1. AgNi2GaF8 in Cmmm, (100) surface, 10.0 Å film: r2SCAN specific surface energy 0.62 J/m²
2. HfTaAg in P4/nmm, (101) surface, 12.8 Å film: HSE06 (remark: doubtful: it includes the strain energy of another functional's geometry) specific surface energy 2.04 J/m²
3. ZrPtGa₂ in Pnma, (001) surface plane, 19.7 Å film: HSE12 (remark: doubtful: it includes the strain energy of another functional's geometry) specific surface energy 2.09 J/m²
4. VAlO3 in P21/m, (010) surface, 12.2 Å film: r²SCAN+D3(BJ)-ATM (remark: not the ground state; doubtful: it includes the strain energy of another functional's geometry) specific surface energy 1.70 J/m²
5. SrPtIn in P2₁3, (001) surface plane, 3.5 Å film: vdW-DF3-opt1 (remark: doubtful: it includes the strain energy of another functional's geometry) specific surface energy 0.86 J/m²
6. Nb₂IrCo₃ in P6₃/mmc, (101̄0) surface plane, 8.2 Å film: SG4 (remark: doubtful: it includes the strain energy of another functional's geometry) specific surface energy 2.87 J/m²
7. TaMo₃ in C2/m, (100) surface plane, 6.3 Å film: PBEsol specific surface energy 3.70 J/m²
8. ScAuIn in P6̄m2, (112̄0) surface plane, 4.7 Å film: PBEsol specific surface energy 1.18 J/m²
9. Mo2P3As in Cm, (010) surface, 4.7 Å film: BEEF-vdW (remark: doubtful: it includes the strain energy of another functional's geometry) specific surface energy 2.07 J/m²
10. Pb₃SnSe₄ in I4/mmm, (100) surface plane, 12.1 Å film: r2SCAN specific surface energy 0.14 J/m²
11. Y₃Ni₂Zn in P4/mmm, (101) surface plane, 12.9 Å film: PET-OMat-S (machine-learned potential) specific surface energy 1.26 J/m²
12. CaPd₃Au₂ in R3̄m, (0001) surface plane, 21.0 Å film: PET-OMat-S (machine-learned potential) specific surface energy 0.92 J/m²